{"compound": "hexagonal ZnO", "space_group": "P6₃mc", "system": "wurtzite structure, in hydrostatic tension", "method": "r2SCAN meta-GGA", "shortest Zn–O bond length at peak stress among bonds present in the unstrained crystal [Å]": 2.16, "maximum Zn–O bond length at peak stress (bonds as defined in the unstrained crystal) [Å]": 2.24}